{"formula": "first intermediate in the aqueous cleavage of the Si-Ge bond of Si(OH)-Ge at a corner of a ten-atom cage cut from silicon and capped with H, as on a (111) face, with Si elsewhere (a cluster model of SiGe) by F⁻", "case": "3 further explicit waters, etchant at 1 mol/L, associative path; at this point: adduct", "xc": "ωB97M-V/SMD//B3LYP-D4", "Si-Ge Wiberg bond order (bond to the leaving group)": 0.34, "intrinsic atomic orbital charge on the central Si [e]": 1.02, "intrinsic atomic orbital charge on the leaving Ge [e]": -0.31, "Si-F Wiberg bond order (new bond)": 0.49}
{"formula": "first transition structure for hydrolytic scission of the Si-Ge bond of Si(GeH3)(OH)F-GeH3, a molecular model of SiGe, in water", "case": "3 further explicit waters, in pure water, associative path; at this point: Si-O forms and 2 H transfers", "xc": "ωB97M-V/SMD//B3LYP-D4", "Si-Ge Wiberg bond order (bond to the leaving group)": 0.88, "intrinsic atomic orbital charge on the central Si [e]": 1.23, "intrinsic atomic orbital charge on the leaving Ge [e]": 0.13, "Si-O Wiberg bond order (forming bond)": 0.53}